Simulation summary

crystal  symmetry  theory  result
magnesium iridium boride (Mg8Ir4B)  Fd-3m, cubic  r2SCAN  plasma frequency 3.03 eV; vF,rms 3.96 ×10⁵ m/s; λ × ρ0 23.7 ×10⁻¹⁶ Ω m²
intermetallic Ni2Pt  C2/m, monoclinic  r2SCAN  plasma frequency 6.01 eV; vF,rms 3.72 ×10⁵ m/s; λ × ρ0 6.60 ×10⁻¹⁶ Ω m²; smallest principal plasma frequency 5.77 eV; largest principal plasma frequency 6.27 eV; figure of merit ρλ along the optimal transport axis 6.14 ×10⁻¹⁶ Ω m²